Calculations on a Si atom (in C3H9O4Si; bonded to H and 2 O, and to O of the surface) of the adsorbed product of the step O-SiHMe(OEt)* + O3 → O-SiH(OEt)(OOOMe)* (earlier: SiHMe(OEt)2 binds at O-H and loses OEt as EtOH) on α-cristobalite SiO2(101) with 4.9 single silanols per nm² (coverage 0.61 per nm²) with r2SCAN on r2SCAN+rVV10 geometries (remark: the product may have lower forms) yield a Q_Bader of Si (ground state) of 3.06 e, a Bader charge on Si in the core-hole state, including the charge of the hole of 3.02 e and a Bader electrons gained by the adsorbate upon core-hole creation (overestimates the charge transfer) of 0.22.

With r2SCAN on r2SCAN+rVV10 geometries, we obtain for a surface Si atom (bonded to 3 N, and to N of the adsorbate; 0.3 Å below the adsorbate-free surface's top heavy atom; one of 3 alike) beside intact adsorbed W(NtBu)2(NMe2)2 on bare β-Si₃N₄ (0001) surface (coverage 0.67 per nm²) (remark: the surface is metastable, as it has a lower form; partly dissociated, with a bond stretched by over 18%) a Q_Bader of Si (ground state) of 3.05 e, a Bader charge on Si in the core-hole state, including the charge of the hole of 2.97 e and a CLS_max − CLS_min for Si 2p3/2 over like atoms (initial state) of 0.29 eV.